formula & system & method & total net Bader charge summed over the adsorbate atoms [e] & adsorption-induced work function shift Δφ [eV] & highest unscaled harmonic adsorbate frequency ω_max [cm⁻¹] \\
\hline
hydrogen adatom on oxygen-precovered ruthenium (0001) (10.1 × 10¹⁴ O atoms/cm²) & cell cross-section 1.59 nm^2 & rev-vdW-DF2 & -0.18 & -0.06 & 1231 \\